DFT results

Calculations on the (10-10) surface of Mg3RhPt2 (P-3m1) (3.8 Å film) with optB88-vdW (remark: doubtful: it includes the strain energy of another functional's geometry) yield a surface energy γ of 1.74 J/m^2.
Calculations on As_S (next to 3 Ca and 3 Sb) in Ca₃Sb₂S₄Te₂ (R3̄m, no. 166) (site fraction 1/16) with r2SCAN+D3(BJ) yield a theoretical widest gap in the density of states around EF of 1.150 eV and a theoretical electronic gap between occupied and empty levels of 0.000 eV.
Calculations on a (110) slab of MnPt₂Al (~12 Å thick, outermost Al replaced by In) with PBEsol yield a total magnetic moment per atom of 1.06 Bohr magnetons per atom.
Calculations on the (110) surface of Zr3FeCu (C2/m) (9.1 Å film) with r2SCAN yield a surface energy γ of 1.97 J/m^2.
Calculations on the (110) face of Hg₂SSe (I4̄2d, no. 122) (film thickness 12.7 Å) with HSE06 yield an ionisation energy of 5.89 eV.
Calculations on Ga₅Al₃TeSe₇ (P3m1, no. 156) with r2SCAN+D3(BJ) yield an a-axis lattice constant of 3.792 Å and a length of lattice vector c of 32.62 Å.
With r2SCAN+rVV10, we obtain for In substituting for Mg in Mg2MnO3 (C2/m) (1 in 8) (remark: doubtful: it includes the strain energy of another functional's geometry) a substitution energy E_sub of 5.30 eV.
Calculations on the (001) surface of HfTi4C5 (I4/m) (8.7 Å film) with r2SCAN+D3(BJ)+SOC yield a N(E) within ~0.2 eV of EF of 0.175 states/eV per atom.
Calculations on V_Al× (site 2 of 5) in Ga₃Al₅As₇Sb (Cm, no. 8) (32-atom host supercell, chemical potentials taken from the elemental phases) with PBEsol yield a formation energy E_f of 3.02 eV.
Calculations on Si_P (site 3 of 3) in In₅AlP₃As₃ (P1, no. 1) (site fraction 1/6) with r2SCAN yield an a-axis lattice constant of 4.155 Å, a unit-cell parameter b of 6.912 Å, a length of lattice vector c of 11.16 Å, a doped-site bond distance d_avg, averaged over the 4 nearest neighbours of 2.534 Å and a relative change in volume per atom of 0.756 %.
Calculations on Zr₂Ag₃PdSn₂ (Pn3̄m, no. 224) with optB88-vdW (remark: doubtful: it includes the strain energy of another functional's geometry) yield an E_mix (ref. ZrPd₂Sn and ZrAg₂Sn, both Fm3̄m) of 1.394 meV/atom.
Calculations on Ti₄GeN₃ (P6₃/mmc, no. 194) with PBEsol yield a K0 of 227 GPa.
With r2SCAN, we obtain for CoNi₄Al₅ (C2/m, no. 12) a shortest nearest-neighbor distance of 2.439 Å.
With MACE-MPA-0 (machine-learned potential), we obtain for Zr₅Fe₄Rh (P4/mmm, no. 123) a C44 of 36.53 GPa, a ν_VRH of 0.339, a polycrystalline longitudinal sound velocity of 4.978 km/s, a shear sound speed (polycrystalline) of 2.456 km/s and a Debye temperature from elastic constants of 323.4 K.
Calculations on CaP₂N₄ (Cc, no. 9) with HSE06 yield a theoretical widest gap in the density of states around EF of 5.006 eV and a theoretical electronic gap between occupied and empty levels of 5.006 eV.
With HSE06, we obtain for a neutral N vacancy in CaMn2NAs (Cmcm) (30-atom cell, from the pure elements) (remark: doubtful: it includes the strain energy of another functional's geometry) a formation energy E_f of 2.57 eV.
With PBEsol, we obtain for the (11-20) surface of Ti3AgTe6 (R-3) (13.1 Å film) a nearest-neighbor distance averaged over all atoms of 2.691 Å, a separation of the film's two opposite outermost atomic planes of 12.39 Å and a shortest nearest-neighbor distance of 2.586 Å.
With PBEsol, we obtain for In substituting for Ag in Ta8Ag (I4/mmm) (1 in 5) a substitution energy E_sub of -0.37 eV.
Calculations on V_Se× (next to 3 Hf) in Hf₂SnSe₆ (C2/m, no. 12) (27-atom host supercell) with rVV10 yield a N(E) within ~0.4 eV of EF of 0.213 states/eV per atom.
With PBEsol, we obtain for BeZn₂Hg₂Te₅ (Pm, no. 6) (remark: doubtful: two programs disagree under PBEsol) an extinction coefficient κ (λ = 589 nm) of 1.209.
With LDA, we obtain for PtPd₂Te₃Se₃ (R3, no. 146) a theoretical band gap of 0.00 eV.
With HISS, we obtain for MnPd₄Cu₄ (I4/mmm, no. 139) a total magnetic moment per atom of 0.52 Bohr magnetons per atom.
Calculations on HfTi₂Ge₂ (P4/mbm, no. 127) with r2SCAN+SOC yield a N(E) within ~0.4 eV of EF of 0.687 states/eV per atom.
Calculations on the (100) face of TlInSe (C2/m, no. 12) (film thickness 10.8 Å) with HSE06 yield a theoretical band gap of 0.56 eV.
With HSE06+D3(BJ), we obtain for Ni₂CuTe₆ (C2/m, no. 12) a N(E) within ~0.4 eV of EF of 0.427 states/eV per atom.
With r2SCAN, we obtain for Ba₃SrPt₃ (R3̄, no. 148) a N(E) within ~0.4 eV of EF of 0.493 states/eV per atom.
With HSE06, we obtain for InAl₃As₄ (Pmm2, no. 25) a theoretical widest gap in the density of states around EF of 2.001 eV and a theoretical electronic gap between occupied and empty levels of 2.001 eV.
With HSE06, we obtain for a (010) film of BaRh2In5 (about 8 Å thick (on the ordered crystal's own axes), with Zn for the outermost In) a theoretical band gap of 0.00 eV.
Calculations on ScNaV2O7 (C2) with WC yield a theoretical band gap of 3.18 eV.
Calculations on Sc2NiPtSe7 (Imma) with PET-OMat-S (machine-learned potential) yield a shear sound speed (polycrystalline) of 2.159 km/s and a Debye temperature from elastic constants of 258.7 K.
Calculations on V_Ti× (14-fold site) in Ti₄N (Cmmm, no. 65) (30-atom simulation cell, Ti-rich chemical potentials) with AM05 (remark: doubtful: it includes the strain energy of another functional's geometry) yield a formation energy E_f of 3.43 eV.
With r2SCAN, we obtain for Zr₃S (Cmcm, no. 63) a N(E) within ~0.4 eV of EF of 0.641 states/eV per atom.